Simulation summary

crystal, case, functional, remark, result
Si dangling bond with three C back bonds near the interface of SiO2 on 4H-SiC{0001} polar faces, "0.8 Å into the 4H-SiC from interface 1, the Si face, (0001), of 4H-SiC against SiO2, total charge 0, reaction: Si-H → H in one of that atom's back bonds", HSE06, one path at one site in one model; this method missed its lab check, "forward barrier height 3.36 eV; energy of the transition state relative to the final state 0.23 eV; energy difference between final and initial states, E_f − E_i 3.13 eV"
regular bond between two silicon atoms near the Si(001)/Si4O5N2 interface, "1.0 Å into the Si from interface 1, total charge 0, reaction: Si-Si + HF → Si-F + H-Si", r2SCAN, one path at one site in one model; not checked against measurements, "forward barrier height 1.32 eV; energy of the transition state relative to the final state 1.88 eV; energy difference between final and initial states, E_f − E_i -0.56 eV"
a Si dangling bond (backed by two Ge and one O) near the interface of HfO2/SiO2 on Si0.75Ge0.25(001) strained to Si, "0.4 Å into the Si0.75Ge0.25 from interface 4, the lower (001) face of Si0.75Ge0.25 against SiO2, total charge 0, reaction: Si• + H2 → Si-H + H", RPBE, "one path at one site in one model; the released atom ends up bonded, not free; the same calculation in HSE06 missed its lab check", forward barrier height 1.05 eV
a Si dangling bond (backed by two Si and one Ge) near the interface of nitrided SiO2 on Si0.75Ge0.25(110) strained to Si, "0.6 Å into the Si0.75Ge0.25 from interface 1, total charge 0, reaction: Si• + H2 → Si-H + H", HSE06, "one path at one site in one model; the released atom ends up bonded, not free; an end point may not be fully relaxed; more than one step, with one saddle converged; this method missed its lab check", forward barrier height 0.97 eV
normal O site near the interface of an amorphous HfO2 film on amorphous InGa3Zn2O8, "3.0 Å into the amorphous HfO2 from interface 2, total charge +1, reaction: O-H → H on another O, sought towards the channel's middle", HISS, one path at one site in one model; not checked against measurements, "forward barrier height 1.52 eV; energy of the transition state relative to the final state 1.39 eV; energy difference between final and initial states, E_f − E_i 0.13 eV"
near-interface oxygen vacancy in a-HfO2/a-SiO2, "0.3 Å into the amorphous HfO2 from interface 1, total charge +1, reaction: H in the O vacancy → the vacancy + H on a nearby anion", r2SCAN, one path at one site in one model; not checked against measurements, forward barrier height 2.17 eV
Si dangling bond back-bonded to three N atoms near the interface of Si3N4 on the polar faces of GaN, "5.1 Å into the amorphous Si3N4 from interface 2, the N face, (000-1), of GaN against Si3N4, total charge 0, reaction: Si-H + H′2 → Si-H′ + HH′", r2SCAN, one path at one site in one model; a route with other bond changes is lower; not checked against measurements, forward barrier height 2.70 eV; energy of the transition state relative to the final state 2.70 eV
Ge dangling bond backed by two Si and one Ge near the interface of SiO2 on relaxed Si0.5Ge0.5(001), "1.4 Å into the Si0.5Ge0.5 from interface 1, total charge 0, reaction: Ge• + H2 → Ge-H + H", RPBE, "one path at one site in one model; the released atom ends up bonded, not free; the same calculation in HSE06 missed its lab check", "forward barrier height 1.45 eV; energy of the transition state relative to the final state 0.98 eV; energy difference between final and initial states, E_f − E_i 0.47 eV"
two-Si-backed N dangling-bond trap near the Si2N2O-on-Si(001) interface, "0.9 Å into the amorphous Si2N2O from interface 1, total charge +1, reaction: N-H + H in a bond of the channel → bare N + H2", HSE06, "one path at one site in one model; a route with other bond changes is lower; an end point may not be fully relaxed; more than one step, with one saddle converged; the path dips below its start; not checked against measurements", forward barrier height 1.66 eV
"dangling bond on a silicon atom with two Si and one O nearest neighbors, in the vicinity of the interface of the Si(001)/SiO2/Hf0.5Zr0.5O2 stack", "0.6 Å into the Si from interface 1, the upper (001) face of Si against SiO2, total charge 0, reaction: Si• + H2 → Si-H + H", r2SCAN, "one path at one site in one model; the released atom ends up bonded, not free; the same calculation in HSE06 missed its lab check", "forward barrier height 0.83 eV; energy of the transition state relative to the final state 0.69 eV; energy difference between final and initial states, E_f − E_i 0.13 eV"
dangling orbital on arsenic coordinated by two Ga and one Al in the vicinity of the interface that Al2O3 forms with the As-terminated (001) surface of GaAs, "1.0 Å into the GaAs from interface 2, the lower As-terminated (001) face of GaAs against Al2O3, total charge 0, reaction: As• + H2O → As-OH + H", LC-ωPBE, "one path at one site in one model; the released atom ends up bonded, not free; an end point may not be fully relaxed; more than one step, with one saddle converged; the path dips below its start; the reactants have a lower arrangement; not checked against measurements", forward barrier height 1.07 eV
an O vacancy near the interface of La-doped HfO2/SiO2 on Si(001), "0.2 Å into the amorphous HfO2 from interface 2, the first interface of SiO2 with HfO2, total charge 0, reaction: the O vacancy + H2 → 2 H on its cations", HISS, one path at one site in one model; the bonds that change differ from those named; not checked against measurements, "forward barrier height 0.33 eV; energy of the transition state relative to the final state 0.77 eV; energy difference between final and initial states, E_f − E_i -0.45 eV"